PBEsol predicts that Ni<sub>Pt</sub> in cubic Fe<sub>2</sub>Pt intermetallic (space group Fd-3m) (1 in 8) has a density of states within about 0.4 eV of the Fermi level of 0.893 states/eV per atom, a spin polarisation near the Fermi level of -5.22 %, a net spin moment of the cell of 39.34 μB and a largest spin moment on one atom of 2.258 μB.

HSE06 gives Sn<sub>Mg</sub> in monoclinic MgYCu intermetallic (space group C2/m) (1 in 12) a density of states within about 0.4 eV of the Fermi level of 0.571 states/eV per atom.